First-principles data

1. Pt5Li (P4/mmm): r2SCAN density of states within about 0.2 eV of the Fermi energy 1.287 states/eV per atom
2. cubic LiRuGa2 (#225): PBEsol density of states within about 0.2 eV of the Fermi energy 0.414 states/eV per atom, average Fermi velocity 7.136 10⁵ m/s, unscreened plasma energy averaged over polarisation directions 6.659 eV, directionally averaged resistivity–mean free path product 8.558 10⁻¹⁶ Ω m²
3. orthorhombic TaPt2 (#63), +1.5% uniaxial strain along [100]: HSE06 density of states within about 0.2 eV of the Fermi energy 0.278 states/eV per atom, strain energy 3.927 meV per atom, uniaxial stress (tension positive) 5.263 GPa
4. tetragonal MnOsAl (#129), +1% uniaxial strain along [100]: PBEsol density of states within about 0.2 eV of the Fermi energy 0.884 states/eV per atom, strain energy 0.903 meV per atom, uniaxial stress (tension positive) 2.520 GPa
5. tetragonal SrNiSi (#129), +1% biaxial strain in the (001) plane: MS-PBEl density of states within about 0.2 eV of the Fermi energy 0.631 states/eV per atom, strain energy 1.659 meV per atom, half-trace of the in-plane stress tensor (compression negative) 0.922 GPa
6. tetragonal MgIrNi2C (#123): PBEsol density of states within about 0.2 eV of the Fermi energy 0.564 states/eV per atom, modulus of rigidity (Hill average) 88.81 GPa, Young's modulus (Voigt–Reuss–Hill average) 234.0 GPa, elastic stiffness constant C11 331.0 GPa, elastic stiffness constant C12 136.6 GPa, elastic stiffness constant C13 120.2 GPa
7. BaCaCu2P2 (P-3m1): PBEsol density of states within about 0.2 eV of the Fermi energy 0.212 states/eV per atom, modulus of rigidity (Hill average) 45.53 GPa, Young's modulus (Voigt–Reuss–Hill average) 113.3 GPa, elastic stiffness constant C11 154.8 GPa, elastic stiffness constant C12 36.66 GPa, elastic stiffness constant C13 50.04 GPa
8. cubic AgCu (#221), on the lattice of PdCu: LDA density of states within about 0.2 eV of the Fermi energy 0.261 states/eV per atom, average Fermi velocity 13.22 10⁵ m/s
9. tetragonal Nb2Pb (#139): PBEsol+SOC density of states within about 0.2 eV of the Fermi energy 0.478 states/eV per atom, average Fermi velocity 4.275 10⁵ m/s
10. cubic ScCu4Al (#216): r2SCAN+rVV10 density of states within about 0.2 eV of the Fermi energy 0.150 states/eV per atom
11. hafnium lead carbide MAX phase, +1.5% biaxial strain in the (0001) plane: r2SCAN+SOC density of states within about 0.2 eV of the Fermi energy 0.370 states/eV per atom, strain energy 7.297 meV per atom, half-trace of the in-plane stress tensor (compression negative) 4.318 GPa
12. tetragonal Mg4InSn (#123): HSE06 density of states within about 0.2 eV of the Fermi energy 0.243 states/eV per atom